DFT results

1. Cl8 Fe2 Sr1 Tl1 (C2/m): r2SCAN+U+rVV10 electric field gradient Vzz at Tl -9.90 ×10²¹ V/m², EFG asymmetry parameter η at the Tl site 0.34, electric field gradient Vzz at Sr -4.52 ×10²¹ V/m², EFG asymmetry parameter η at the Sr site 0.29, Sr quadrupolar coupling magnitude 33.3 MHz, highest ν_NQR(Sr) 5.52 MHz
2. Fr1 La1 Mn1 Se3 (Cmcm): r2SCAN+rVV10 electric field gradient Vzz at Fr 10.0 ×10²¹ V/m², EFG asymmetry parameter η at the Fr site 0.51, electric field gradient Vzz at La 6.55 ×10²¹ V/m², EFG asymmetry parameter η at the La site 0.22, La quadrupolar coupling magnitude 32.6 MHz, highest ν_NQR(La) 6.95 MHz
3. Al1 Cs2 Na1 P2 (Ibam): r2SCAN+rVV10 electric field gradient Vzz at P -2.36 ×10²¹ V/m², EFG asymmetry parameter η at the P site 0.36
4. W2Cr3Ge (R-3m): r2SCAN meta-GGA electric field gradient Vzz at Ge -10.8 ×10²¹ V/m², EFG asymmetry parameter η at the Ge site 0.04, Ge quadrupolar coupling magnitude 51.4 MHz, highest ν_NQR(Ge) 8.57 MHz
5. Ba1 Pa1 S6 Ta1 (P-31c): r2SCAN+rVV10 electric field gradient Vzz at Ba -1.33 ×10²¹ V/m², EFG asymmetry parameter η at the Ba site 0.00, Ba quadrupolar coupling magnitude 7.60 MHz, highest ν_NQR(Ba) 3.80 MHz, electric field gradient Vzz at Pa -2.91 ×10²¹ V/m², EFG asymmetry parameter η at the Pa site 0.00
6. B2 Rh5 (C2/c): r2SCAN meta-GGA electric field gradient Vzz at B 0.44 ×10²¹ V/m², EFG asymmetry parameter η at the B site 0.66, B quadrupolar coupling magnitude 0.435 MHz, highest ν_NQR(B) 0.233 MHz
7. Mn2 N1 Rh1 (R3m): r2SCAN meta-GGA electric field gradient Vzz at Rh -2.34 ×10²¹ V/m², EFG asymmetry parameter η at the Rh site 0.04, electric field gradient Vzz at N -1.02 ×10²¹ V/m², EFG asymmetry parameter η at the N site 0.39, N quadrupolar coupling magnitude 0.503 MHz, highest ν_NQR(N) 0.427 MHz
8. Br8 Cu3 Tl1 (Pm): r2SCAN+U+rVV10 electric field gradient Vzz at Tl -4.40 ×10²¹ V/m², EFG asymmetry parameter η at the Tl site 0.31
9. Be1 K1 Sc1 Te3 (Cmcm): r2SCAN+rVV10 electric field gradient Vzz at K -0.26 ×10²¹ V/m², EFG asymmetry parameter η at the K site 0.53, K quadrupolar coupling magnitude 0.381 MHz, highest ν_NQR(K) 0.199 MHz, electric field gradient Vzz at Be 0.182 ×10²¹ V/m², EFG asymmetry parameter η at the Be site 0.97
10. Al3 Mn1 Ta2 (P63/mmc): r2SCAN meta-GGA electric field gradient Vzz at Ta 5.67 ×10²¹ V/m², EFG asymmetry parameter η at the Ta site 0.51, Ta quadrupolar coupling magnitude 435 MHz, highest ν_NQR(Ta) 90.6 MHz, electric field gradient Vzz at Mn 1.41 ×10²¹ V/m², EFG asymmetry parameter η at the Mn site 0.36
11. Ca1 F7 Tl1 Zr1 (Cmcm): r2SCAN meta-GGA electric field gradient Vzz at Tl -6.58 ×10²¹ V/m², EFG asymmetry parameter η at the Tl site 0.64, electric field gradient Vzz at Ca -1.37 ×10²¹ V/m², EFG asymmetry parameter η at the Ca site 0.83, Ca quadrupolar coupling magnitude 1.35 MHz, highest ν_NQR(Ca) 0.268 MHz
12. In2 La6 Y1 (C2/m): r2SCAN meta-GGA electric field gradient Vzz at Y 4.04 ×10²¹ V/m², EFG asymmetry parameter η at the Y site 0.04, electric field gradient Vzz at In 4.73 ×10²¹ V/m², EFG asymmetry parameter η at the In site 0.72, In quadrupolar coupling magnitude 88.4 MHz, highest ν_NQR(In) 14.1 MHz
13. Cs4 F7 Y1 (C2/m): r2SCAN meta-GGA electric field gradient Vzz at Y 8.60 ×10²¹ V/m², EFG asymmetry parameter η at the Y site 0.37
14. Bi1 In1 Sn4 (C2/m): r2SCAN meta-GGA electric field gradient Vzz at In 7.79 ×10²¹ V/m², EFG asymmetry parameter η at the In site 0.70, In quadrupolar coupling magnitude 145 MHz, highest ν_NQR(In) 23.2 MHz, electric field gradient Vzz at Bi 13.4 ×10²¹ V/m², EFG asymmetry parameter η at the Bi site 0.29
15. Ag4 Ge2 Sc3 Si2 (Immm): r2SCAN meta-GGA electric field gradient Vzz at Ag -2.85 ×10²¹ V/m², EFG asymmetry parameter η at the Ag site 0.16, electric field gradient Vzz at Ge 8.12 ×10²¹ V/m², EFG asymmetry parameter η at the Ge site 0.20, Ge quadrupolar coupling magnitude 38.5 MHz, highest ν_NQR(Ge) 6.39 MHz
16. Fr1 I2 Tl1 (R-3m): r2SCAN+rVV10 electric field gradient Vzz at Fr -9.78 ×10²¹ V/m², EFG asymmetry parameter η at the Fr site 0.00, electric field gradient Vzz at Tl 2.52 ×10²¹ V/m², EFG asymmetry parameter η at the Tl site 0.00, electric field gradient Vzz at I -0.34 ×10²¹ V/m², EFG asymmetry parameter η at the I site 0.00
17. Ag1 Ca1 O8 S2 (P-1): r2SCAN meta-GGA electric field gradient Vzz at Ag 4.34 ×10²¹ V/m², EFG asymmetry parameter η at the Ag site 0.71, electric field gradient Vzz at Ca -2.39 ×10²¹ V/m², EFG asymmetry parameter η at the Ca site 0.10, Ca quadrupolar coupling magnitude 2.36 MHz, highest ν_NQR(Ca) 0.505 MHz
18. cesium triborate (P212121): r2SCAN meta-GGA electric field gradient Vzz at Cs 6.50 ×10²¹ V/m², EFG asymmetry parameter η at the Cs site 0.46, Cs quadrupolar coupling magnitude 0.539 MHz, highest ν_NQR(Cs) 0.113 MHz
19. Cl6 Mg1 Mn1 Na1 (C2/c): r2SCAN+U electric field gradient Vzz at Na -0.84 ×10²¹ V/m², EFG asymmetry parameter η at the Na site 0.25, Na quadrupolar coupling magnitude 2.12 MHz, highest ν_NQR(Na) 1.07 MHz, electric field gradient Vzz at Mg 0.94 ×10²¹ V/m², EFG asymmetry parameter η at the Mg site 0.30
20. Ba1 Fe1 Ir1 P2 (I-4m2): r2SCAN meta-GGA electric field gradient Vzz at P 2.15 ×10²¹ V/m², EFG asymmetry parameter η at the P site 0.21
21. Au1 Cu1 Mg1 Rh1 (Pmmm): r2SCAN meta-GGA electric field gradient Vzz at Mg 1.06 ×10²¹ V/m², EFG asymmetry parameter η at the Mg site 0.18, Mg quadrupolar coupling magnitude 5.09 MHz, highest ν_NQR(Mg) 1.52 MHz, electric field gradient Vzz at Rh -3.64 ×10²¹ V/m², EFG asymmetry parameter η at the Rh site 0.36
22. Al2 Ga3 V4 (C2/m): r2SCAN meta-GGA electric field gradient Vzz at Al -3.29 ×10²¹ V/m², EFG asymmetry parameter η at the Al site 0.37, Al quadrupolar coupling magnitude 11.7 MHz, highest ν_NQR(Al) 3.41 MHz
23. As2 Ba1 Mg1 (I4/mmm): r2SCAN+rVV10 electric field gradient Vzz at Ba -2.74 ×10²¹ V/m², EFG asymmetry parameter η at the Ba site 0.00, Ba quadrupolar coupling magnitude 15.7 MHz, highest ν_NQR(Ba) 7.83 MHz, electric field gradient Vzz at Mg 0.11 ×10²¹ V/m², EFG asymmetry parameter η at the Mg site 0.00
24. Sr2LaCu3O7 (Pmmm): r2SCAN meta-GGA electric field gradient Vzz at Sr -4.66 ×10²¹ V/m², EFG asymmetry parameter η at the Sr site 0.79, Sr quadrupolar coupling magnitude 34.3 MHz, highest ν_NQR(Sr) 5.43 MHz, electric field gradient Vzz at La -16.9 ×10²¹ V/m², EFG asymmetry parameter η at the La site 0.08
25. ruthenium dioxide (P42/mnm): r2SCAN meta-GGA electric field gradient Vzz at Ru 9.30 ×10²¹ V/m², EFG asymmetry parameter η at the Ru site 0.80, Ru quadrupolar coupling magnitude 103 MHz, highest ν_NQR(Ru) 28.3 MHz, electric field gradient Vzz at O -4.53 ×10²¹ V/m², EFG asymmetry parameter η at the O site 0.37
26. Br9 Cd2 Mg1 Rb3 (P-3m1): r2SCAN+rVV10 electric field gradient Vzz at Mg 0.034 ×10²¹ V/m², EFG asymmetry parameter η at the Mg site 0.00, Mg quadrupolar coupling magnitude 0.165 MHz, highest ν_NQR(Mg) 0.050 MHz, electric field gradient Vzz at Cd -0.11 ×10²¹ V/m², EFG asymmetry parameter η at the Cd site 0.00
27. Au5 Ca2 Ga3 (P-4m2): r2SCAN meta-GGA electric field gradient Vzz at Ca 1.32 ×10²¹ V/m², EFG asymmetry parameter η at the Ca site 0.08, Ca quadrupolar coupling magnitude 1.31 MHz, highest ν_NQR(Ca) 0.279 MHz
28. B2 Ba1 Fe2 O7 (R32): r2SCAN+U electric field gradient Vzz at Ba -6.74 ×10²¹ V/m², EFG asymmetry parameter η at the Ba site 0.01, Ba quadrupolar coupling magnitude 38.5 MHz, highest ν_NQR(Ba) 19.2 MHz, electric field gradient Vzz at Fe -7.26 ×10²¹ V/m², EFG asymmetry parameter η at the Fe site 0.01
29. As3 Se1 Zr2 (P4mm): r2SCAN meta-GGA electric field gradient Vzz at Se -7.37 ×10²¹ V/m², EFG asymmetry parameter η at the Se site 0.00
30. Ni1 Pt1 Zn1 Zr1 (I-4m2): r2SCAN meta-GGA electric field gradient Vzz at Zr 0.96 ×10²¹ V/m², EFG asymmetry parameter η at the Zr site 0.00, Zr quadrupolar coupling magnitude 4.08 MHz, highest ν_NQR(Zr) 1.22 MHz, electric field gradient Vzz at Ni -4.57 ×10²¹ V/m², EFG asymmetry parameter η at the Ni site 0.00
31. Cu3 Ge1 S2 Se2 (C2): r2SCAN meta-GGA electric field gradient Vzz at S 12.0 ×10²¹ V/m², EFG asymmetry parameter η at the S site 0.08, S quadrupolar coupling magnitude 20.2 MHz, highest ν_NQR(S) 10.1 MHz
32. AgInAlSe4 (I-4): r2SCAN+rVV10 electric field gradient Vzz at Al 0.67 ×10²¹ V/m², EFG asymmetry parameter η at the Al site 0.00, Al quadrupolar coupling magnitude 2.38 MHz, highest ν_NQR(Al) 0.713 MHz, electric field gradient Vzz at Se 11.3 ×10²¹ V/m², EFG asymmetry parameter η at the Se site 0.73